Simulation summary

| compound | system | method | remark | through-thickness electric field in the film (positive along P, negative against it) [MV/cm] |
|---|---|---|---|---|
| wurtzite Al0.67Sc0.33N(0001) thin-film capacitor with its top and bottom Pt(111) electrodes shorted together | 8 cation planes thick, ordered alloy with zigzag chains of the rarer cation, at +2% biaxial strain, fcc Pt strained to fit the film, abrupt single-domain model | r²SCAN+rVV10 | not checked against measurements | 0.6 |
| shorted parallel-plate capacitor made of (0001)-oriented WZ GaN and (111)-oriented, zirconium-terminated ZrN electrodes | single-domain slab with 8 cation planes, ZrN in the NaCl structure strained to fit it, atomically abrupt interfaces | RPBE on r²SCAN+rVV10 geometries | not checked against measurements; carriers spilled into the film in r2SCAN+rVV10, so barriers and fields reflect a pinned band edge, not the interface | 8.6 |
| short-circuited metal-ferroelectric-metal capacitor of P4mm PbTiO3(001) with SrO-terminated SrRuO3(001) as the metal | monodomain ferroelectric of 25 cation planes with TiO2 terminations, cubic-perovskite-type SrRuO3 epitaxially strained to it, atomically sharp interfaces | LDA on r²SCAN+rVV10 geometries | not checked against measurements; sensitive to spin; carriers spilled into the film in r2SCAN+rVV10, so barriers and fields reflect a pinned band edge, not the interface | -3.3 |
| tetragonal (P4mm) BaTiO3(001) sandwiched between short-circuited Ir(001) electrodes | 17 cation planes thick, ending in TiO2, fcc Ir strained to fit the film, abrupt single-domain model | RPBE on r²SCAN+rVV10 geometries | not checked against measurements; carriers spilled into the film in r2SCAN+rVV10, so barriers and fields reflect a pinned band edge, not the interface | -1.9 |